crystal, symmetry, theory, Ca 3d projected DOS at the Fermi level (states/eV per Ca atom), Pd 4d projected DOS at the Fermi level (states/eV per Pd atom), Au 5d projected DOS at the Fermi level (states/eV per Au atom)
Ca3Pd2Au9, Immm, r2SCAN meta-GGA, 0.24, 0.27, 0.084